First-principles data

When the nearest metal to an H on metal at an O vacancy holding one H (charge +1) in amorphous multicomponent oxide with In, Ga and Zn cations in a mole ratio of 1:2:1 is calculated with r2SCAN ΔSCF (remark: not checked against measurements; a learned potential made the glass; some sites include a lasting rearrangement of the glass), the Ga 2p ΔBE spread (1σ over the 18 selected sites that are Ga) is 0.19 eV and the Zn 2p ΔBE spread (1σ over the 4 selected sites that are Zn) is 0.35 eV.

We ran PBEsol ΔSCF on HSE06 geometries on an N atom (bonded to 4 Si at 1.78 to 1.96 Å; 2.1 Å from the defect's centre; 4.1 Å into the amorphous Si3N4 from the interface at the N face (000-1) of GaN) at an N vacancy (charge +3; 4.0 Å into the amorphous Si3N4 from the interface at the N face (000-1) of GaN) in a stack of Si$_{3}$N$_{4}$/GaN (polar faces) (remark: atoms' shifts narrowly missed their lab check; one small model of the interface) and found that its N 1s core-level shift relative to the same atom in the defect-free structure is 2.54 eV, its initial-state term of ΔE$_{B}$(N 1s) relative to the same atom in the defect-free model is 2.88 eV and its N 1s ΔBE, final-state part (with defect minus without, same atom) is -0.34 eV.

We ran ωB97X-D3(BJ) on the reactant complex of the gas-phase ligand exchange Sc(Me-amd)Cp2 + AlCl3 → Sc(Me-amd)CpCl + AlCpCl2 (singlet; Me-amd: N,N'-dimethylacetamidinate) and found that its interatomic distance R(Sc-C) for the bond cleaved during the reaction is 2.46 Å, its Sc-C MBO (bond broken on reaction) is 1.98, its interatomic distance R(Al-Cl) for the bond cleaved during the reaction is 2.20 Å, its Al-Cl MBO (bond broken on reaction) is 0.77, its distance between the Sc and Cl atoms that become bonded in the reaction is 2.61 Å and its Mayer bond order (MBO) of the Sc–Cl bond created during the reaction is 0.53.

We ran PBEsol ΔSCF on r2SCAN geometries on boron substituting for silicon neighboring titanium substituting for silicon in beta-Si$_{3}$N$_{4}$ (charge -1, atom: N with 1 B at 1.56 Å, 1 Si at 1.70 Å and 1 Ti at 1.85 Å, 1.6 Å from the defect) (remark: such values missed their lab check) and found that its nitrogen 1s core-electron binding energy minus its value at the same site in the defect-free lattice is -1.43 eV and its N 1s binding energy minus its site-averaged value in the defect-free lattice is -1.71 eV.

When SiCl$_{4}$ adsorbed on the Ni/Si-terminated (111) surface of NiSi at an acetylacetonate precoverage of 1.9 nm⁻² (1.54 nm² cell, acac: acetylacetonate) is calculated with optB88-vdW//rev-vdW-DF2 (remark: the same calculation in rev-vdW-DF2 missed its lab check on clean surfaces; the clean surface's cell may differ in width), the adsorption energy difference from the bare surface (positive if weaker) is -0.17 eV.

We ran r2SCAN+rVV10 on one N2 molecule in Al$_{3}$O$_{3}$N (amorphous) (at one cell's bottleneck, in a ring of 5 Al, 1 N and 4 O atoms, centred 0.92 Å from the nearest atom of the undisturbed glass, closest contact N to O 2.19 Å, at the transition state) (remark: a learned potential made the glass; bonds of the glass change; for the intact gas, which may also react with the glass; the gas is partly an ion, which semilocal DFT favours; one of the path's saddles is unconfirmed, so the barrier may be too low) and found that its atoms-in-molecules (AIM) net molecular charge is -0.32 e, its bond length of the molecule is 1.132 Å, its maximum displacement d$_{max}$ of any glass atom is 1.93 Å, its deformation energy of the glass is 1.66 eV and its residual E$_{strain}$ (gas removed) is 0.59 eV.

We ran LAK on r2SCAN geometries on a Ga atom (bonded to 4 O; 2.39 Å from the defect) at interstitial H (charge +1; as a hydroxyl; nearest metals Ga at 2.4 Å, Ga at 2.5 Å, Ga at 2.6 Å, Zn at 2.9 Å and Zn at 3.1 Å) in gallium zinc oxide (amorphous, 1 Ga per 1 Zn) (remark: such values missed their lab check; a learned potential made the glass; includes a lasting rearrangement of the glass) and found that its gallium-71 quadrupolar coupling C_Q is -25.7 MHz.

We ran rev-vdW-DF2//r2SCAN+rVV10 on the reaction Sc* + F* + Htfac(g) → Sc(tfac)* + HF(g) (tfac = trifluoroacetylacetonate) at a top Sc atom (originally bonded to 5 F) on ScF$_{3}$(100) at its fivefold site (periodic surface cell, 1.62 nm² in area) (remark: not checked against measurements; includes a rearrangement of the surface) and found that its ligand uptake energy (negative = exothermic) is -0.81 eV.

When dissociation of adsorbed MoCl$_{5}$ into MoCl$_{4}$* and Cl* on Si-terminated Mo$_{3}$Si(110) bearing 5.9 CH$_{3}$ per nm² (slab area 1.35 × 10⁻¹⁴ cm² per cell) is calculated with harmonic transition-state theory on optB88-vdW//rev-vdW-DF2 (remark: the same calculation in rev-vdW-DF2 missed its lab check on clean surfaces' barriers; the layer rearranges into a higher form than its reference, and a lower one may exist; may be too fast, as any rise to the separated fragments isn't counted), the lg(k$_{fwd}$/s⁻¹) at 200 °C is 7.9, the lg(k$_{fwd}$/s⁻¹) at 300 °C is 8.8, the lg(k$_{fwd}$/s⁻¹) at 400 °C is 9.5 and the log₁₀ of the reaction probability per gas-surface collision at 300 °C, without blocking by the layer is 0.0.

We ran PBEsol (partly with r2SCAN force constants) + T-matrix and Boltzmann transport on S on O's site in rutile SnO2 (space group P42/mnm) (neutral, 1e20 defects/cm³) (remark: the same calculation in r2SCAN missed its lab check) and found that its average mass-only phonon-defect scattering rate at 1.5 THz is 0.016 ns⁻¹, its average mass-only phonon-defect scattering rate at 2 THz is 0.051 ns⁻¹, its average mass-only phonon-defect scattering rate at 3 THz is 0.57 ns⁻¹, its average mass-only phonon-defect scattering rate at 4 THz is 7.8 ns⁻¹, its average mass-only phonon-defect scattering rate at 6 THz is 18 ns⁻¹ and its average mass-only phonon-defect scattering rate at 8 THz is 7.0 ns⁻¹.

We ran transition-state theory on PBEsol on a single Fe adatom at a close-packed step on the V(110) surface (remark: the same calculation in r2SCAN+rVV10 missed its lab check on barriers; the adatom is metastable, as it's lower once it enters or rearranges the surface; functionals disagree on its spin) and found that its per-path rate constant for interlayer hopping down the step at 25 °C is 3.2e-11 s⁻¹, its per-path rate constant for interlayer hopping down the step at 100 °C is 1.4e-06 s⁻¹, its per-path rate constant for interlayer hopping down the step at 250 °C is 0.28 s⁻¹ and its per-path rate constant for interlayer hopping down the step at 400 °C is 250 s⁻¹.

We ran r2SCAN+rVV10 on the In_n cluster (n = 5) adsorbed on a 1T-phase HfS$_{2}$ monolayer (adsorption only, no surface reaction) (remark: this method missed its lab check; a larger cell may hold a lower, longer shape) and found that its energy of the heaped or upright form relative to the flat-lying form is 0.54 eV.

When an isolated [100] nanowire with a diameter of 0.93 nm, made of tetragonal W$_{2}$N (space group No. 141) (24 atoms per unit cell, composition W$_{16}$N$_{8}$, T = 300 K, transport along the wire axis) is calculated with r2SCAN (remark: not checked against measurements), the G$_{ball}$ (ΔE$_{F}$ = -0.2 eV) is 4.44 G₀, the G$_{ball}$ (ΔE$_{F}$ = -0.1 eV) is 3.99 G₀, the G$_{ball}$ (ΔE$_{F}$ = +0.1 eV) is 4.88 G₀ and the G$_{ball}$ (ΔE$_{F}$ = +0.2 eV) is 5.33 G₀.

When the Ia-3 phase of In$_{2}$O$_{3}$ in which cerium substitutes for 6.25% of the indium atoms (1.9×10²¹ dopants per cm³) (periodic neutral impurity centers of point group 2, first coordination shell of 6 O, pristine r2SCAN lattice vectors, non-SOC calculation) is calculated with LAK on r2SCAN geometries (remark: not checked against measurements; another form is close in energy, and other methods may prefer it; dopant states pin the Fermi level, so the carrier count is an estimate), the mean energy of the second-lowest majority-spin Ce f level in the conduction band (above the valence band edge) is 4.71 eV, the bottom of the second-lowest majority-spin Ce f level in the conduction band (above the valence band edge) is 4.22 eV, the top of the second-lowest majority-spin Ce f level in the conduction band (above the valence band edge) is 5.30 eV, the filling of the second-lowest majority-spin Ce f level in the conduction band is 0.0 % and the share on Ce of the second-lowest majority-spin Ce f level in the conduction band is 88 %.

When a C dangling bond with three Si neighbors and an added H atom near the polar 4H-SiC/SiO$_{2}$ interface in model 4 (0.9 Å inside 4H-SiC from interface 2, SiO$_{2}$/4H-SiC on the (000$\bar{1}$) C face) is calculated with r2SCAN (remark: one site in one model; this method missed its lab check), the C-H bond distance, charge state 0 is 1.091 Å, the carbon–hydrogen harmonic stretching wavenumber, charge state 0 is 3106 cm⁻¹, the anharmonic C–H stretch-mode frequency at charge state 0 is 2995 cm⁻¹, the harmonic ω(C-D) at charge state 0 is 2280 cm⁻¹ and the anharmonic C-D stretch wavenumber at charge state 0 is 2220 cm⁻¹.

We ran PBEsol on HSE06 geometries on Al on Zr's site next to a vacancy of O in monoclinic ZrO2 (space group P21/c) (charge 0, spin 1/2, on the O site with 3 Zr at a mean 2.09 Å, about C1 symmetry) and found that its summed spin population Σρ(Al) is 0.05 electrons, its summed spin population Σρ(O) is 0.32 electrons and its summed spin population Σρ(Zr) is 0.63 electrons.